First-principles data

According to r2SCAN, the (100) surface of KAu3Sn3 (Pmmn) (9.3 Å film) (remark: doubtful: the k-mesh, or the interpolation on it, may be too coarse) has a D(E) averaged from about 0.2 eV below to about 0.2 eV above EF of 0.279 states/eV per atom.
At the PBEsol level, the trigonal Ti6N2O (10-10) surface (#162) (17.8 Å thick film) shows a D(E) averaged from about 0.2 eV below to about 0.2 eV above EF of 0.831 states/eV per atom.
At the HSE06 level, neutral hafnium on the zirconium site in tetragonal Hf2ZrAgN (#123) (30-atom supercell, elemental reference states) (remark: doubtful: it includes the strain energy of another functional's geometry) shows a defect formation energy of 0.15 eV.
According to mBEEF, a freestanding sheet of monoclinic Sn2Se3Te (#6) (2 layers thick) (remark: doubtful) has a VBM depth below vacuum of 5.97 eV.
At the HSE03 level, a gold-for-silver substitution in rhombohedral Sr4Ag (#166) (1 out of 7) shows a D(E) averaged from about 0.4 eV below to about 0.4 eV above EF of 0.947 states/eV per atom.
According to HSE06+D3(BJ), trigonal Ta5CdSe12 (#157) (well-separated dopants) (remark: doubtful: it includes the strain energy of another functional's geometry) has an E(pair) − E(isolated defects) of 0.019 eV.
According to HSE12, a chlorine-for-oxygen substitution (site 1 of 4) in monazite-type LaCrO4 (1 out of 16) has a calculated HOMO-LUMO gap of 2.732 eV, a M_tot per cell of 5 μ_B and a largest atomic spin magnetic moment of 1.635 μ_B.
According to LDA (VWN), Sr4SbAsBr2 (I-4m2) (remark: doubtful: it includes the strain energy of another functional's geometry) has an excess enthalpy over a mechanical mixture of I41/amd Sr2SbBr and I41/amd Sr2AsBr of 8.231 meV per atom.
According to r2SCAN+D3(BJ), monoclinic Ga6AlInAs6Sb2 (#6) (remark: doubtful: it includes the strain energy of another functional's geometry) has a formation energy of -0.37 eV/atom.
At the OFR2 level, a neutral Cd vacancy (site 2 of 2) in Mg2Cd2Zn3O7 (R3m) (42-atom cell, from the pure elements) (remark: doubtful: it includes the strain energy of another functional's geometry) shows a defect formation energy of 4.53 eV.
According to HSE06, the rhombohedral Hf2TiNbN4 (11-20) surface (#160) (6.2 Å thick film) has a calculated band gap of 0.00 eV.
According to PBEsol, the tetragonal PdCo2Ge2 (100) surface (#127) (10.2 Å thick film) has a D(E) averaged from about 0.2 eV below to about 0.2 eV above EF of 0.726 states/eV per atom, a spin polarisation in the vicinity of the Fermi level of -12.22 % and a largest atomic spin magnetic moment of 1.008 μ_B.
According to ωB97X, rhombohedral HgZn3S3Se (#160) has a calculated max. energy gap near EF of 6.385 eV and a calculated HOMO-LUMO gap of 6.385 eV.
At the r2SCAN level, rhombohedral Nb3V3Pt2 (#155) shows a unit-cell edge length a of 7.049 Å, a c-axis lattice parameter of 8.669 Å, a calculated density of 10.97 g/cc, an average distance from each atom to its closest neighbor of 2.557 Å and a separation of the closest pair of atoms of 2.496 Å.
At the PET-OMat-S (machine-learned potential) level, monoclinic Sc12SbAsSe10 (#12) shows a Voigt–Reuss–Hill shear modulus of 35.27 GPa, a modulus of elasticity (Hill average) of 91.58 GPa, a largest normal-mode wavenumber at the simulation cell's Brillouin-zone center of 259.8 cm⁻¹, an excess enthalpy over a mechanical mixture of C2/m Sc6AsSe5 and C2/m Sc6SbSe5 of 1.235 meV per atom, a ν (Hill average) of 0.298 and a vL (polycrystal) of 4.947 km/s.
At the r2SCAN level, Sn3Ge2Si3 (P3m1) shows a calculated HOMO-LUMO gap of 0.000 eV.
According to BEEF-vdW, the monoclinic Ti3Sn2N5 (100) surface (#12) (20.0 Å thick film) has an electron work function of 3.92 eV.
At the PBEsol level, a neutral Ta vacancy in TaNi6Ga (P4/mmm) (32-atom cell) shows a D(E) averaged from about 0.4 eV below to about 0.4 eV above EF of 0.973 states/eV per atom, a spin polarisation in the vicinity of the Fermi level of -6.93 %, a M_tot per cell of 1.19 μ_B and a largest atomic spin magnetic moment of 0.074 μ_B.
According to r2SCAN, the orthorhombic AuAg (100) surface (#51) (11.9 Å thick film) has a D(E) averaged from about 0.2 eV below to about 0.2 eV above EF of 0.281 states/eV per atom.
According to LDA, the tetragonal In3Ga2Te5 (001) surface (#139) (15.0 Å thick film) has an electron work function of 4.92 eV.
According to WC, a zirconium-for-scandium substitution in monoclinic ScO2 (#12) (1 out of 8) has a M_tot per cell of 1 μ_B and a largest atomic spin magnetic moment of 0.221 μ_B.
According to r2SCAN+rVV10, a ruthenium-for-cobalt substitution in hexagonal Nb2CoNi3 (#194) (1 out of 6) (remark: doubtful) has a M_tot per cell of 15.25 μ_B.
According to r2SCAN, P substituting for O (next to 3 Ga and 1 Ni) in NiGa2O4 (Imma) (1 in 16) (remark: not the ground state) has a M_tot per cell of 7 μ_B and a largest atomic spin magnetic moment of 1.684 μ_B.
According to HSE06, a film, in (100) orientation, of CaMgSb2 (t_film ≈ 9 Å, surface ∥ parent {100}_tet, Cd replacing the outermost Mg) has a VBM depth below vacuum of 4.14 eV.